Computed values

TaMoC2 in P-6m2, hexagonal
functional: GGA-PBEsol
single-crystal elastic constant C13: 163.9 GPa
single-crystal elastic constant C33: 829.3 GPa
single-crystal elastic constant C44: 171.5 GPa
Poisson's ratio from the Hill-averaged bulk and shear moduli: 0.262
polycrystalline longitudinal elastic wave velocity vl: 7.150 km s⁻¹
isotropic aggregate VS: 4.059 km s⁻¹

Mg3CdZn2O6 in P3m1, trigonal
functional: LDA
single-crystal elastic constant C13: 104.9 GPa
single-crystal elastic constant C33: 201.1 GPa
single-crystal elastic constant C44: 34.54 GPa
Poisson's ratio from the Hill-averaged bulk and shear moduli: 0.370